First-principles data

Crystal  Symmetry  Theory  ΔEf [eV atom⁻¹]
LiFe2O3  P-1  r²SCAN+U  -1.74
KMnVO4  R-3  r²SCAN+U  -2.36